DFT results

[revPBE+D3(BJ)] Ga3PAsSb (Imm2, #44): energy of formation = -0.20 eV/atom